DFT results

compound  space group  theory  mean electron effective mass [electron masses]
Rb₄VSe₄  P4₂/nmc  r²SCAN+rVV10  7.80
C₃H₂F₃N  P2₁2₁2₁  r²SCAN+rVV10  3.10
Sr₂CdIrO₆  C2/m  r2SCAN  3.50
K₂DyBiSe₄  P2/m  r²SCAN+rVV10  0.38
C₁₁H₁₃N₃O₈  P1̄  r²SCAN+rVV10  13.00
Cs₂RbK(TeO₃)₂  P3̄m1  r2SCAN  1.50
CuIrS2  R-3m  r2SCAN  0.38
CdInBr₃  Pnma  r²SCAN+rVV10  0.77